Computed values

[harmonic transition-state theory on optB88-vdW//rev-vdW-DF2] SiH2I2* → SiHI2* + H* on Cl-precovered, Si-terminated tetragonal MoSi2(112) (8.1 Cl/nm²), 1.24 nm² of surface per periodic cell (remark: the same calculation in rev-vdW-DF2 missed its lab check on clean surfaces' barriers; the layer has a lower arrangement that the search missed; the surface itself rearranges; the layer rearranges into a higher form than its reference, and a lower one may exist; may include a further rebuilding of the surface): log10(reaction probability per collision from the gas) at 300 °C, site blocking by the layer ignored = -20.3
[PW6B95-D3(BJ)//ωB97X-D3(BJ)] gas-phase formation of Hf(CH3O)2I2 and CH3OH from Hf(CH3O)3I and HI by protonolysis (remark: the same calculation in ωB97M-V missed its lab check on transition metals' reaction enthalpies): ΔH_rxn at 298 K = -11.1 kJ/mol
[PBEsol ΔSCF on r²SCAN+rVV10 geometries] hydroxylated wurtzite ZnO(0001), with 5.6 bridging OH per nm², surface O atom (bonded to H and 2 Zn; donating an H bond to O; 0.2 Å above the adsorbate-free surface's top heavy atom) beside reacted iPrOH (split into C3H7O (on Zn) and H (on O)), coverage 0.92 per nm² (remark: the slab has an unscreened polarization field; the slab's own field lowers the top's lines by roughly 0.2 eV against the substrate's; other products may be lower): O 1s binding energy (referenced to the vacuum level of the adsorbate-free surface, calibrated to one measured line) = 533.57 eV, O 1s core-level shift with respect to the substrate line = 0.04 eV
[r²SCAN+rVV10] monolayer of AlInSe3 adopting the α-In2Se3 structure, layer sequence Se–In–Se–Al–Se from top to bottom, polar form with its fourfold metal at the bottom, uniform polarization reversal at fixed lattice (remark: not checked against measurements): polar-to-reversed switching barrier = 255.85 meV per 5-atom cell, polarisation back-switching barrier from the reversed form = 61.92 meV per 5-atom cell
[DFT-r2SCAN] MoC (P-6m2), (10-10) surface, WC-type structure, 17.7 Å slab, relaxed in the 1×1 cell, cut between atomic planes 1.68 Å apart, with C outermost on one side and Mo on the other, on the side cut with C outermost, for the Mo atom 0.59 Å below the outermost atom: z − z_bulk (z along the outward surface normal) = 0.01 Å, displacement parallel to the surface from the ideal bulk site = 0.00 Å, q_Bader = 1.47 e, minimum Mo-C distance = 2.11 Å
[HSE06 on r²SCAN geometries] a-InZnO (In:Zn = 1:2), O atom (neighbours Zn at 1.92 Å (which has 4 O), Zn at 1.97 Å (4 O), Zn at 1.99 Å (4 O), In at 2.22 Å (6 O); 3.55 Å from the defect) at an O vacancy (charge 0; the missing O was bonded to 4 Zn; nearest metals Zn at 1.6 Å, Zn at 1.7 Å, Zn at 1.8 Å, Zn at 2.4 Å and Zn at 3.4 Å) (remark: such values missed their lab check; a learned potential made the glass; the sign means little, as η is near 1): C_Q(¹⁷O) = -1.44 MHz, EFG asymmetry parameter η = 0.99
[r²SCAN on HSE06 geometries] wurtzite AlN (P63mc), defect pair of a substitutional sulfur impurity at the nitrogen site and a substitutional zirconium impurity at the aluminum site, charge -1, spin 1/2, about C1 symmetry, nucleus: Al with 4 N at 1.82 to 1.91 Å, 3.12 Å from the atom with the most spin (remark: the ground state is unsure): ²⁷Al quadrupolar coupling constant = -5.28 MHz, spin-up minus spin-down electron count in the atom's Voronoi cell = 0.004 electrons
[r²SCAN + T-matrix and Boltzmann transport] α-Ge, boron interstitial, charge -1, defect conc. 1E20 cm-3, w/o free-carrier scattering (remark: this method missed its lab check on dopants that give free carriers; rough, as its electronic state depends on the k-points): loss of lattice thermal conductivity (LTC) at 300 K = 53 %, excess thermal resistivity at 300 K = 19 m K/kW
[DFT-HSE06] zinc-blende GaP, substitutional chlorine impurity at the phosphorus site, total magnetic moment 0 μB for q = +2 and 1 μB for q = +1 (remark: one charge is never the lowest (negative U); such energies were too low in their lab check): classical (Franck-Condon) emission energy for radiative electron capture at charge +2 = 0.57 eV, vertical defect-to-conduction-band transition energy, initial charge +1 = 0.68 eV, vertical optical emission energy, defect to valence band, charge +1 before capture = 1.58 eV, vertical optical ionization energy, hole to the valence band, initial charge state +2 = 1.69 eV
[DFT-r2SCAN] substitutional La at the Si site near the interface between SiO2 and the polar faces of 4H-SiC, 3.0 Å into the amorphous SiO2 from interface 2, the C face, (000-1), of 4H-SiC against SiO2, at a site bonded to 1 C + 3 O (remark: one site in one model; includes a wider rearrangement of the stack; not converged with the cell's size; the same calculation in HSE06 missed its lab check): E(+1/-1) − E_V in terms of the 4H-SiC valence band edge = 1.51 eV
[DFT-HSE06] ordered In0.125Al0.875N (Cm), substitutional platinum impurity at the indium site, chemically ordered alloy, elemental reservoirs (Δμ_i = 0 for all species) (remark: a hybrid suits this metal reservoir poorly; not checked against measurements): formation energy at the VBM for charge state -2 = 10.14 eV, formation energy at the VBM for charge state -3 = 14.28 eV
[r²SCAN on r²SCAN+rVV10 geometries] substrate-free HfO2 film with a thickness of 6 cation layers, cut parallel to the (010) plane of the polar Pca21 crystal, c is the polar axis, O adatoms bound as peroxide, 2 per 26 Å² on each surface (remark: not checked against measurements; the bare film is only metastable): peroxide formation energy per added O, referenced to the clean slab and O2 (negative = exothermic) = 0.132 eV
[rev-vdW-DF2] (111) face of bare silver, ordered monolayer of the sulfonic acid C6H6O3S (R-SO3H → RSO3* + ½ H2, R = phenyl), packing density 3.97 molecules/nm², 2 per supercell (remark: this kind of calculation missed its lab check; such tilts were far too large): average chain tilt angle with respect to the surface normal = 2 degrees
[DFT-r2SCAN] CuAl2 (I4/mcm), C16 structure, uniaxial tension along [110], all other stress components relaxed (remark: past the first instability in r2SCAN): true stress at 5% elongation = 6.51 GPa, true stress at 7.5% elongation = 9.36 GPa, true stress at 10% elongation = 12.1 GPa, true stress at 12.5% elongation = 13.7 GPa
[transition-state theory with Eckart tunneling on r²SCAN-D4//ωB97X-D3(BJ)] the gas-phase ligand exchange PtH(CH3)(cod) + AlH3 → PtH2(cod) + AlH2(CH3), cod: 1,5-cyclooctadiene (remark: not checked against measurements; in ωB97M-V at 300 °C it's limited by collisions, so only an upper bound; one step's saddle wasn't found in DFT; overstated, as the saddle lies below the reactants): log10 of the bimolecular rate constant in cm³/(molecule·s) at 100 °C (high-pressure limit) = -9.4, log10 of the bimolecular rate constant in cm³/(molecule·s) at 200 °C (high-pressure limit) = -9.3, log10 of the bimolecular rate constant in cm³/(molecule·s) at 300 °C (high-pressure limit) = -9.4, log10 of the bimolecular rate constant in cm³/(molecule·s) at 400 °C (high-pressure limit) = -9.7
[r²SCAN+rVV10] Si(111) with a monolayer of H (one on each outermost Si atom), etch step (*Si)3SiH + NF2(g) → (*Si)3Si• + NHF2(g) (NF2• taking H), computational cell spanning 1.15 nm² in the surface plane (remark: not checked against measurements): binding energy of the reactant to the surface (negative if bound) = -0.11 eV, reaction energy ΔE_r (free reactants → free products) = 0.26 eV, energy of the adsorbed products relative to the separated reactants = 0.01 eV, desorption energy E_des of the volatile product = 0.24 eV
[B3LYP-D4/C-PCM] fifth intermediate in the aqueous cleavage of the Si-N bond of Si(NHSiH3)(NH2)2-NHSiH3 (a cluster model of silicon nitride) by H2F3⁻, 3 further explicit waters, etchant at 1 mol/L, associative path; at this point: adduct: Si–N(leaving group) distance = 1.999 Å
[TASK] missing oxygen atom with 2 added fluorine atoms near the interface of Al2O3 with the cation-terminated In0.5Ga0.5As(001) substrate, depth 0.1 Å in In0.5Ga0.5As from interface 1, upper cation-terminated In0.5Ga0.5As(001)/Al2O3 interface (remark: one site in one model; one charge is only metastable; a nearby site is lower; a lower state of another sort isn't counted; the same calculation in HSE06 missed its lab check): thermodynamic charge-state transition energy (0/-2) from the valence band top of In0.5Ga0.5As = 0.94 eV
[DFT-r2SCAN] CuAu-I ordered In0.5Ga0.5As (P-4m2), substitutional palladium impurity at the gallium site, total magnetic moment 0 μB for q = +1 and 1 μB for q = 0 (remark: this method missed its lab check): (1+/0) level relative to the valence band maximum = 0.04 eV, (1+/0) level's depth below the conduction band minimum = 0.26 eV
[DD-r²SCAN] alpha-quartz SiO2 (P3221), defect pair of a substitutional fluorine impurity at the oxygen site and a substitutional tin impurity at the silicon site, most stable geometry for each charge state (remark: not checked against measurements): (1+/0) level relative to the valence band maximum = 5.54 eV, pressure coefficient of the (+1/0) charge transition level with respect to the valence band edge = 160 meV/GPa, rate of change with pressure of E_C − E_T for the (+1/0) level = -31 meV/GPa
[r²SCAN + T-matrix] corundum (Al2O3), substitutional phosphorus impurity at the aluminum site, q = -2, P displaced from the lattice site after relaxation (remark: not checked against measurements; the defect's scattering is probably a little low; a charged defect's resonance can depend on the cell's size): lowest-lying phonon scattering resonance frequency, phase-shift derived, sharp or broad = 3.6 THz
[rev-vdW-DF2] reaction AlH3(N(CH3)3)* → AlH2(N(CH3)3)* + H* on Al/Ni-terminated NiAl(110) precovered with 3.0 (EtCp) per nm², 1.64 nm² of surface per periodic cell (remark: this method missed its lab check on clean surfaces' barriers; any barrier to entering the layer is left out): TS energy vs. gas-phase reactant = -0.99 eV
[DFT-HSE06] oxygen interstitial near the interface between orthorhombic Hf0.5Zr0.5O2(100) and amorphous SiO2, 0.2 Å into the orthorhombic Hf0.5Zr0.5O2 from interface 1, bonded to 1 Hf + 2 Zr at charge +1, bonded to 1 Hf + 2 Zr at charge -2 (remark: one site in one model; a metastable level; the defect moves or rebonds away from this site; this method missed its lab check): E(0/-1) − E_v, orthorhombic Hf0.5Zr0.5O2 = 2.76 eV, (0/-1) transition level below the conduction band minimum of orthorhombic Hf0.5Zr0.5O2 = 2.81 eV, E_t − E_v (0/-1), a-SiO2 = 3.36 eV, separation between the amorphous SiO2 conduction-band edge and the 0/-1 trap level, E_C − E_t = 4.11 eV, E(-1/-2) − E_v, orthorhombic Hf0.5Zr0.5O2 = 1.20 eV, (-1/-2) transition level below the conduction band minimum of orthorhombic Hf0.5Zr0.5O2 = 4.37 eV
[r²SCAN with HSE06 band edges] Ta3N5 (Cmcm), gold interstitial, growth conditions chosen to minimise the dopant's formation energy, Au chemical potential 0 eV referenced to the element (remark: a lower state may be missing; not checked against measurements): formation energy at the VBM for charge state +3 = -0.55 eV, formation energy at the VBM for charge state +2 = 0.29 eV, formation energy at the VBM for charge state +1 = 0.81 eV, formation energy for E_F in the middle of the band gap = 1.95 eV